DFT results

compound & functional & result \\
\hline
cubic ScPt(110)/B1 MgO(100) junction & r2SCAN+rVV10 & shortest interfacial contact distance 2.23 Å; interface dipole potential step ΔV 1.88 eV \\
cubic Laves phase ZrW2(110)/tetragonal CdZnTe2(100) [zincblende (110)] junction & r2SCAN+rVV10 & shortest interfacial contact distance 2.59 Å; interface dipole potential step ΔV -0.944 eV \\
pyrite-type PdSb2(100)/tetragonal ZnF2(110) junction & r2SCAN+rVV10 & shortest interfacial contact distance 2.83 Å; interface dipole potential step ΔV -1.60 eV \\
TiSi2(001) [Fddd]/orthorhombic Sb2Se3(100) junction & r2SCAN+rVV10 & shortest interfacial contact distance 2.35 Å; interface dipole potential step ΔV -0.893 eV \\
cubic VH2(110)/rhombohedral Ba3W2O9(01-12) junction & r2SCAN+rVV10 & shortest interfacial contact distance 1.91 Å; interface dipole potential step ΔV 0.999 eV \\
hexagonal NbN(10-10)/orthorhombic In4Se3(010) junction & r2SCAN+rVV10 & shortest interfacial contact distance 2.61 Å; interface dipole potential step ΔV 0.526 eV \\
orthorhombic Pd7Se4(100)/monoclinic HfS3(001) junction, coincidence cell 2 & r2SCAN+rVV10 & shortest interfacial contact distance 2.28 Å; interface dipole potential step ΔV -0.0133 eV \\
L12 NbRh3(100)/tetragonal Ba3In2O6(001) junction & r2SCAN+rVV10 & shortest interfacial contact distance 1.83 Å; interface dipole potential step ΔV 1.74 eV \\
fcc Cu(100)/monoclinic LuNbO4(010) junction & r2SCAN+rVV10 & shortest interfacial contact distance 2.05 Å; interface dipole potential step ΔV 0.574 eV \\
hexagonal Zr(0001)/rhombohedral AlF3(11-20) junction, coincidence cell 3 & r2SCAN+rVV10 & shortest interfacial contact distance 2.09 Å; interface dipole potential step ΔV -2.01 eV \\
orthorhombic Ag3Sn(100)/cubic BAs(111)B junction & r2SCAN+rVV10 & shortest interfacial contact distance 2.56 Å \\
orthorhombic MoP2(021)/rhombohedral Sb2TeSe2(0001) junction & r2SCAN+rVV10 & shortest interfacial contact distance 2.76 Å \\